DFT results

tetragonal WRh2Cu [I4/mmm] was studied in vdW-DF2 (remark: doubtful: it includes the strain energy of another functional's geometry), where its formation enthalpy equals -0.02 eV/atom.

Within evGW@r2SCAN, trigonal CaGaPO [P3m1] is found to have a calculated direct band gap of 3.892 eV.

Within DFT (r2SCAN), cubic MgTaZn2 [Fm-3m] is found to have an e-ph coupling constant of 0.855 and an electron mean free path at room temperature of 2.181 nm.

Within rigid-ion Morse (force field), normal spinel MgAl2O4 (-0.8% uniaxial strain along [110]) is found to have an E_strain of 0.424 meV per atom and an applied uniaxial stress (σ > 0 for tension) of -1.822 GPa.